Simulation summary

We ran DFT (PBEsol) on Sn_Zr⁰ in a sheet of S4SnZr (periodic cell with 36 atoms) and found that its VBM depth below vacuum is 6.61 eV.
When Hf_Al in B2 cobalt aluminide (Pm-3m, #221) (x_Hf = 12.5%) is calculated with MS-PBEl (remark: doubtful), the net μ_spin per cell is 1.814 μ_B.
We ran vdW-DF-cx on Cl6Li2Te (P-31m, #162) and found that its electron band mass is 1.13 m_0.
When the (10-10) surface of Sc4RhPd2Ga (R-3m) (6.7 Å film) is calculated with HISS, the WF is 3.43 eV.